Simulation summary

[DFT (r2SCAN)] As2LaMn2NaO [#129], temperature: 300 (remark: without scattering by spins): largest eigenvalue of κ_lat (r2SCAN, phonon BTE, T = 300 K) = 8.26 W/(m·K), κ_L (avg., isotopically pure, 300 K, r2SCAN-BTE) = 6.14 W/(m·K), κ_L along a at 300 K (BTE, r2SCAN) = 8.26 W/(m·K), lattice thermal conductivity along the b axis at 300 K (BTE, r2SCAN) = 8.26 W/(m·K), κ_ph ∥ c (300 K, BTE, r2SCAN) = 1.88 W/(m·K)
[DFT (r2SCAN)] BIrLa [#14]: atomic volume = 19 Å3/atom
[r2SCAN, for the best-conducting or the mean polarisation] Ge4LaO12Sr3 [#229]: photon energy for an interband contribution of 1 to the imaginary permittivity (light polarized along the best-conducting direction or polarization-averaged) = 5.18 eV, energy ħω_pl of the lowest plasma resonance (highest-conductivity or mean polarisation) = 1.67 eV
[DFT (r2SCAN)] Fe4Si2TiV [#166], spin polarisation off: atomic volume = 11 Å3/atom
[DFT (r2SCAN)] (100)-oriented Al8Na16Nb3O40Ta5 surface [#1]: surface energy = 1.5 J m-2
[r2SCAN+U] (112)-oriented AlF12Mn2Na5 surface [#2]: ionization potential = 4.9 eV
[r2SCAN+rVV10] ZnAlNOF6 [Imma]: atomic volume = 12 Å3/atom
[phonons at Γ and the response to a field (r2SCAN+rVV10)] InNaTe2 [#122], temperature: 300, bands: hse06, carriers: electrons, doping: 19: static relative permittivity supplied to AMSET = 8.6, effective polar phonon frequency in energy units = 20 meV
[DFT (r2SCAN)] Nb2SeTi [#129], spin-orbit: if heavy: logarithmic average phonon frequency ω_log in r2SCAN, including any spin-orbit correction = 17.0 meV, intrinsic London penetration depth from r²SCAN, with any correction for spin-orbit coupling = 52 nm, ξ_0 (clean limit, r2SCAN + any SOC correction) = 121 nm, superconducting gap variation across the Fermi surface (r2SCAN, SOC-corrected where applicable) = 64 %, r2SCAN λ⟨ω²⟩ with spin-orbit correction where applied = 246 meV²
[r2SCAN+rVV10] wakefieldite (yttrium orthovanadate): magnetic moment = 0.0 μB/atom
[DFT (r2SCAN)] Ag2Sn2Te3 [#166], carriers: holes, per-atom: 0.1: superconducting T_c at 0.1 holes/atom (r2SCAN) = 2.2 K, superconducting T_c from an anisotropic r2SCAN calculation at a hole concentration of 0.1 per atom = 2.4 K, r2SCAN λ_ep at a hole doping of 0.1 h⁺/atom = 0.63, ω_log (r2SCAN, 0.1 holes/atom) = 8.1 meV
[hybrid DFT (HSE06)] CsNb3O8 [#11]: heat of formation = -2.7 eV atom⁻¹
[r2SCAN+rVV10] tin(IV) sulfide [#166]: density = 4.38 g/cm^3, energy relative to competing phases = -86 meV/atom, cohesive energy per atom = 3.73 eV atom⁻¹ [experiment: SnS2 (P-3m1): density 4.5 g/cm³ (288 to 298 K), cohesive energy 3.49 eV per atom (heats of formation)]
[DFT (r2SCAN)] BaO4Sr3 [#148]: magnetic moment = 0.0 μB/atom
[DFT (r2SCAN)] BaGeHgSr [#74]: phonon MFP at 50% of cumulative κ_L at 300 K from the Boltzmann transport equation with r2SCAN = 7.2 nm, 4-phonon to total scattering rate ratio for heat-carrying modes (phonon BTE, r2SCAN, 300 K) = 14.5 %
[r2SCAN+U] Ba3NiO5Sr [#129]: max. atomic moment = 1.62 Bohr magnetons, J_s = 0.00 T, energy of the lowest non-ferromagnetic order relative to the ferromagnetic state = -17 meV per magnetic atom
[strained cells' levels (r2SCAN, without spin-orbit coupling)] Nb2Se4Sr [#57], temperature: 600, bands: hse06, carriers: holes, doping: 19: deformation potential constant for holes = 2.8 eV
[DFT (r2SCAN)] (110)-oriented tin monoselenide surface [#198]: surface energy = 0.2 J m-2
[vdW-DF-cx] Zn2GaAl2 [I4/mmm]: atomic volume = 16 Å3/atom
[DFT (r2SCAN)] CaPt3O6 [Cmmm], temperature: 300: κ_ph ∥ c (300 K, BTE, r2SCAN) = 50.54 W/(m·K)
[r2SCAN+rVV10] Be3CdSe4 [#31]: shear modulus = 39 GPa, Young's modulus (Y) = 99 GPa
[r2SCAN+rVV10] Be9Sb2SiTe8 [#115], temperature: 300: largest eigenvalue of κ_lat (r2SCAN, phonon BTE, T = 300 K) = 63.20 W/(m·K), κ_L (avg., isotopically pure, 300 K, r2SCAN-BTE) = 87.68 W/(m·K), 4-phonon to total scattering rate ratio for heat-carrying modes (phonon BTE, r2SCAN, 300 K) = 10.3 %, phonon MFP at 50% of cumulative κ_L at 300 K from the Boltzmann transport equation with r2SCAN = 152.6 nm, κ_L along a at 300 K (BTE, r2SCAN) = 63.20 W/(m·K), lattice thermal conductivity along the b axis at 300 K (BTE, r2SCAN) = 63.20 W/(m·K)
[DFT (r2SCAN)] (102)-oriented AgAlBe2Te4 surface [#121]: ionization potential = 5.4 eV
[MPB, on r2SCAN+rVV10 with the gap of HSE06] Cs2Cu2Se4Ti [#132]: smallest centre-to-centre separation of a waveguide pair at λ = 1310 nm = 1425 nm